First-principles data

α-cristobalite SiO2(101) with 4.9 Q³ silanols/nm², surface O atom (bonded to H and Si, and to Hf of the adsorbate; 0.1 Å below the adsorbate-free surface's top heavy atom) beside the adsorbed product of the step La-O-H* + HfCl4 → La-O-HfCl3* + HCl (earlier: LaCp3 binds at O-H and loses Cp as CpH, then H2O replaces the grafted group's Cp with OH, releasing CpH (twice)), adsorbed at an areal density of 0.61/nm² | HSE06 ΔSCF on r2SCAN+rVV10 geometries (remark: its lab check passed, but had no case like this; the product may have lower forms) | core-level O 1s binding energy (from the vacuum level of the adsorbate-free surface, calibrated to one measured line): 539.44 eV | core-level O 1s binding-energy shift (relative to the substrate's own line): 1.49 eV
clean α-Al2O3(0001) surface, surface O atom (bonded to 3 Al, and to O of the adsorbate; 0.2 Å below the adsorbate-free surface's top heavy atom) beside adsorbed atomic O, adsorbed at an areal density of 0.73/nm² | r2SCAN ΔSCF on r2SCAN+rVV10 geometries (remark: less sure, as electrons probably drifted into a level that the hole pulls down) | core-level O 1s binding energy (from the vacuum level of the adsorbate-free surface, calibrated to one measured line): 537.76 eV | core-level O 1s binding-energy shift (relative to the substrate's own line): 2.42 eV | final-state (screening) part of the O 1s shift (relative to the substrate's own line): 0.12 eV
hydroxylated (-111) face of monoclinic-phase HfO2 bearing 2.3 terminal and 2.3 bridging OH groups per square nanometer, surface O atom (bonded to Hf, and to Hf of the adsorbate; level with the adsorbate-free surface's top heavy atom) beside the adsorbed product of the step O-H* + (O)2Hf(NEtMe)2* → (O)3Hf(NEtMe)* + HNEtMe (earlier: Hf(NEtMe)4 binds at O-H and loses NEtMe as HNEtMe, then the grafted group loses NEtMe as HNEtMe to another O-H), adsorbed at an areal density of 0.76/nm² | r2SCAN ΔSCF on r2SCAN+rVV10 geometries (remark: its lab check passed, but had no case like this; the product may have lower forms) | core-level O 1s binding energy (from the vacuum level of the adsorbate-free surface, calibrated to one measured line): 534.82 eV | core-level O 1s binding-energy shift (relative to the substrate's own line): -0.38 eV | initial-state part of the O 1s shift (relative to the substrate's own line): -0.50 eV | final-state (screening) part of the O 1s shift (relative to the substrate's own line): 0.12 eV